Simulation summary

crystal & system & method & remark & result \\
\hline
Cl-covered Si(001)-2×1, with one P atom just under the site & reaction H2(g) + Cl* → H* + HCl(g) (exchange with a surface group; the two bonds swap partners) at a surface Si atom, 2.36 nm² cell & transition-state theory on RPBE//r2SCAN+rVV10 & not checked against measurements & lg(r/s⁻¹) per free surface site, gas → TS, 1 Torr, 400 °C -13.5; lg(r/s⁻¹) per free surface site, gas → TS, 1 Torr, 600 °C -9.4; lg(r/s⁻¹) per free surface site, gas → TS, 1 Torr, 800 °C -6.8; lg(r/s⁻¹) per free surface site, gas → TS, 1 Torr, 1000 °C -5.1 \\
NH₂/NH₃-terminated AlN(0001) (3:1, one ligand on every top Al) after HF adsorption at 4.0 nm⁻² & reaction HF(g) → HF(surface, split or whole), simulation cell with a 1.00 nm² cross-section parallel to the surface & r2SCAN+rVV10 & not checked against measurements; the polar slab has an unscreened field & average ΔE of reaction over the coverage range from zero to the present coverage -1.79 eV; interval-averaged reaction energy (coverage from 2.0/nm² to the current coverage) -1.93 eV \\
the gas-phase dissociative electron attachment e⁻ + Ru(allyl) → Ru + allyl⁻ & - & PBE0-D3(BJ)//ωB97X-D3(BJ) & not checked against measurements; an atom's spin-orbit lowering may be too small & thermochemical threshold Eth(0 K) 2.20 eV \\
silicon-doped wurtzite ZnO (2.08% of the cation sites) with 2.08% compensating cation vacancies & fully relaxed, single Zn₄₆SiO₄₈ SQS & r2SCAN & the same calculation in r2SCAN+rVV10 missed its lab check & ε∞,⊥ 4.23; electronic contribution-only relative permittivity ε∞,33, 3 ∥ c 4.30 \\
gas-phase dissociation Al(NMe2)2 → Al(NMe2) + NMe2 & - & ωB97M-V//ωB97X-D3(BJ) & not checked against measurements & 0 K bond dissociation energy 1.80 eV \\
Ruddlesden–Popper (RP) compound Sr₂TiO₄ & (001) film clamped to the lattice of SrVO3, space group I4/mmm, the ideal Ruddlesden-Popper cell's axes a ≤ b & PBEsol on r2SCAN+rVV10 geometries & this method missed its lab check & a-axis high-frequency permittivity ε∞ 5.19; optical dielectric constant along the b axis 5.19; electronic (ion-clamped) permittivity along c 4.79 \\
Al(CH3)3F adsorbed on Al-terminated Al3Ta(110) & - & rev-vdW-DF2 & this method missed its lab check & energy of formation from Al(s), CH₄(g), HF(g) and H₂(g) -0.81 eV \\
CH₃Cl adsorbed on the Si-terminated CoSi₂(111) surface & - & rev-vdW-DF2 & - & longest intra-adsorbate C-H bond length 1.10 Å; length of the C–Cl bond in the adsorbed state 1.80 Å \\